Computed values

Crystal, Space group, Functional, Result
ZrGe₇O₁₆, I-4, HSE, magnetic moment 0.00 Bohr magnetons per atom
Ga₁₈GdB₅N₂₄, P1, HSEsol, computed bandgap energy 3.54 eV
Hg₃Ca₃Sb₄, I-43d, HSE, computed bandgap energy 0.62 eV
Ti₂TaNb₂O₁₉P₃, P2/c, r²SCAN, bulk modulus B 123 GPa
Ag₂Pt, P-3m1, r²SCAN, density 13.94 g/cc; decomposition energy ΔEd (compound minus competing phases) 0 meV/atom; cohesive energy Ec 3.86 eV atom⁻¹; DOS at the Fermi level 0.35 per eV per atom
PbRh₄FeMn₂, Pmmn, r²SCAN, density 10.91 g/cc; decomposition energy ΔEd (compound minus competing phases) 9 meV/atom; cohesive energy Ec 4.78 eV atom⁻¹; DOS at the Fermi level 0.12 per eV per atom
NiCu₂SiS₄, Fmm2, HSE, computed minimum direct energy gap 1.53 eV; density 3.96 g/cc; decomposition energy ΔEd (compound minus competing phases) 7 meV/atom
Ga₂Na₂SiSe₆, I4/mcm, r2SCAN+rVV10, G-modulus 11 GPa; Young's modulus E 30 GPa